{"formula": "cubic AlNiSi", "sg": "F4̄3m", "xc": "DFT (r2SCAN)", "D_calc [g/cc]": 4.59, "energy above the convex hull of competing phases [meV per atom]": -9, "cohesive energy (E_coh) [eV atom⁻¹]": 4.83, "electronic DOS g(EF) [per eV per atom]": 0.33}
{"formula": "monoclinic SnZnCs₂Te₄", "sg": "Cc", "xc": "hybrid DFT (HSE06)", "calculated Eg^dir [eV]": 1.32, "bandgap calculated with spin–orbit coupling (SOC) [eV]": 1.17}
{"formula": "tetragonal In₂CdGeP₄", "sg": "I4̄2m", "case": "temperature: 300", "xc": "Boltzmann equation in PET-MAD, on a structure that the potential relaxed and DFT didn't", "average lattice thermal conductivity at 300 K from the Boltzmann transport equation with a machine-learned potential [W/(m·K)]": 19.36, "κL along the highest-κL direction (BTE, MLIP, 300 K) [W/(m·K)]": 19.96, "lowest principal lattice thermal conductivity (LTC) at 300 K from a phonon BTE calculation with a machine learning potential (MLP) [W/(m·K)]": 18.16, "MLIP-based Boltzmann-transport lattice thermal conductivity anisotropy (highest/lowest direction) at 300 K": 1.10, "average isotopically pure lattice thermal conductivity at 300 K (BTE, machine-learning potential) [W/(m·K)]": 20.07, "mean frequency-normalised phonon linewidth at 300 K from MLIP-based Boltzmann transport [%]": 0.54}
{"formula": "triclinic ScCm₇Mo₆O₃₀", "sg": "P1", "xc": "r2SCAN+U", "shear modulus [GPa]": 45, "modulus of elasticity [GPa]": 118}
{"formula": "zircon-type YPO₄", "xc": "DFT (r2SCAN)", "E_f [eV atom⁻¹]": -3.30}
{"formula": "tetragonal SnCaTe₂(111) surface", "sg": "P4/nmm", "xc": "r2SCAN+rVV10", "surface energy per unit area [J/m²]": 0.41}
{"formula": "ScRh2In", "sg": "P4/mmm", "xc": "DFT (r2SCAN)", "bulk modulus B [GPa]": 164}
{"formula": "calcium-ferrite-type Ga₂CaO₄", "xc": "r2SCAN, harmonic", "highest r2SCAN phonon frequency [cm-1]": 679, "lowest r2SCAN frequency of phonon modes that double the primitive cell (negative if imaginary) [cm-1]": 64, "band-edge frequency ratio f_upper/f_lower of the first phononic bandgap calculated with r2SCAN (1 if no gap exists)": 1}